Calculated properties

At the LAK level, the (11-20) surface of CaGaGeH (P3m1) (10.4 Å film) shows an ionization potential of 4.27 eV.
According to PBE+D3(BJ), NbOBrI (C2) (remark: doubtful) has a hole mass (harmonic mean over directions) of 4.118 m_e.